Simulation summary

The point defect N_O (4-fold site) in LiMgVO4 (space group Cmcm) (1 of 16 replaced) was studied in DFT-PBE, where its net μ_spin per cell equals 0.998 μB and its maximum site-projected spin moment equals 0.498 μB.

Within DFT-PBEsol, the point defect V_Na^0 (next to 6 Li, 3 Se and 1 Te) in Na2Li2TeSe (space group R3m) (24-atom host supercell) (remark: doubtful: the moment doesn't fit the electron count, so bands are partly filled on this k-mesh) is found to have a net μ_spin per cell of 0.546 μB and a maximum site-projected spin moment of 0.093 μB.

The point defect N_O (site 3 of 3) in Hf2Zr3O10 (space group I4/mmm) (with 10% nitrogen) was studied in DFT-r2SCAN, where its net μ_spin per cell equals 1 μB and its maximum site-projected spin moment equals 0.467 μB.

Within r²SCAN+D3(BJ), the point defect V_Sb^0 (site 2 of 3) in ScSb3Se4Te2 (space group Cm) (30-atom host supercell) (remark: doubtful: the moment doesn't fit the electron count, so bands are partly filled on this k-mesh) is found to have a net μ_spin per cell of 0.598 μB and a maximum site-projected spin moment of 0.057 μB.

The point defect Mn_Sc (site 2 of 2) in Sc2Au2SnGe (space group P-4m2) (1 of 8 replaced) was studied in DFT-r2SCAN (remark: doubtful: the moment doesn't fit the electron count, so bands are partly filled on this k-mesh), where its net μ_spin per cell equals 4.222 μB and its maximum site-projected spin moment equals 4.285 μB.

Within DFT-PBEsol, Mn substituting for Li in LiHS (space group Pmc21) (12.5% Mn) is found to have a net μ_spin per cell of 4 μB and a maximum site-projected spin moment of 3.457 μB.

Al substituting for Si (site 6 of 6) in TiSi6C7 (space group R3m) (5.56% Al) was studied in DFT-PBE (remark: doubtful), where its net μ_spin per cell equals 0.150 μB and its maximum site-projected spin moment equals 0.018 μB.

Within DFT-PBE, the point defect Fe_Ni in VNiSi (space group F-43m) (with 12.5% iron) is found to have a net μ_spin per cell of 5.286 μB and a maximum site-projected spin moment of 0.721 μB.